{"compound": "180° wall between polar domains on the (11-20) plane of wurtzite Zn0.833Be0.167O", "system": "a-plane (armchair) inversion domain boundary, one random occupation of 240 lattice sites", "method": "r2SCAN+rVV10", "average length of the bonds formed by Zn within a ferroelectric domain [Å]": 1.961, "average length of the bonds formed by Be within a ferroelectric domain [Å]": 1.701, "avg. Zn bond length, DW region [Å]": 1.959, "avg. Be bond length, DW region [Å]": 1.698}